| Crystal | Symmetry | Functional | N(EF) [per eV per atom] |
|---|---|---|---|
| hexagonal In2Mg6Zn | P-62m, hexagonal | DFT-r2SCAN | 0.40 |
| Rh14CuZn | P4/mmm | DFT-r2SCAN | 1.38 |